[r2SCAN] near-interface Ge_In plus H in an a-HfO2/a-In2O3 stack, 3.1 Å into the amorphous In2O3 from interface 1 (remark: one site in one model; includes a wider rearrangement of the stack; not checked against measurements): binding energy of H relative to interstitial H at 4.9 Å into the amorphous In2O3, positive for bound, E_F at the a-In2O3 VBM = -0.29 eV, binding energy relative to interstitial H 4.9 Å into amorphous In2O3, bound positive, midgap Fermi level of amorphous In2O3 = -0.29 eV, binding energy versus interstitial H 4.9 Å into amorphous In2O3, positive if bound, n-type limit with E_F at the a-In2O3 CBM = -0.18 eV